1. TiInO3 (space group P-1), random alloy: r²SCAN+U mean absolute spin magnetic moment within Ti atomic spheres 0.67 μB
2. Al5O6(BO3) (space group Cmc21), (010) facet, Al termination above a half layer of O, B, a half layer of O and 2 Al: r²SCAN surface energy σ 1.25 J/m²
3. Y5AgTe4 (101) (space group I4/m), a half layer of Y termination above Te and Y: r²SCAN+rVV10 displacement of surface yttrium atoms away from the middle of the slab -0.53 Å
4. Tl9SmTe6 (space group I4/m), neutral vacancy on the Tl sublattice, Wyckoff position 2a at (0, 0, 0), Tl-rich limit: r²SCAN+rVV10 ΔE_f 0.80 eV
5. Mo4CrSi3 (101) (space group I4/mcm), Mo termination above Si: r²SCAN surface energy σ 2.42 J/m²
6. Be0.5Mn0.5Se (space group F-43m), random alloy: r²SCAN atomic volume 20.9 Å3/atom
7. wurtzite GaP (space group P63mc), neutral Ga vacancy, Ga-rich: r²SCAN ΔE_f 4.66 eV
8. Ti3Se4 (space group C2/m), dilute Fe solute: r²SCAN (remark: it replaces Ti; with a chemical potential of -1.29 eV for the replaced atom) heat of solution with respect to the pure elemental solute 0.54 eV
9. Zn2SiO4-III (space group Pnma), interstitial O: r²SCAN with HSE06 band edges transition level ε(+/0) measured from the VBM 1.35 eV, transition level ε(+/0) measured down from the CBM 3.36 eV, transition level ε(0/-) measured from the VBM 2.67 eV, transition level ε(0/-) measured down from the CBM 2.03 eV, transition level ε(-/2-) measured from the VBM 3.91 eV, transition level ε(-/2-) measured down from the CBM 0.80 eV
10. ZrSnTe (space group P4/nmm): r²SCAN total DOS at the Fermi energy calculated with SOC 0.22 per eV per atom
11. YPd5As (100) (space group P4/mmm), Pd3As termination above YPd2: r²SCAN work function φ 4.82 eV
12. Ca2BiO2(AsO4) (space group Cmc21), Ca on Bi's site: r²SCAN with HSE06 band edges transition level ε(0/-) measured from the VBM 1.27 eV, transition level ε(0/-) measured down from the CBM 3.26 eV
13. BaMg2Sb2 (10-10) (space group P-3m1), a half layer of Ba termination above MgSb, from the bulk band edges: r²SCAN+rVV10 ionisation energy 3.09 eV
14. TiTa2C3 (011) (space group Immm), Ti termination above C: r²SCAN work function φ 3.16 eV
15. cubic Ti3Sb, dilute Mn solute: r²SCAN (remark: it replaces Sb) ΔH_sol at saturation -0.06 eV, relaxation volume ΔV_rel -3.4 Å³ per solute atom, μ_solute -3.4 μB
16. ferroelectric lithium niobate (space group R3c), Ti atom occupying a Li lattice site: HSE06 (remark: further charges may be stable) emission linewidth at 300 K for hole capture by the +2 charge state 0.73 eV